{"formula": "Mo4Al", "sg": "I4/m", "xc": "r²SCAN", "volume per atom [A^3/atom]": 15.4}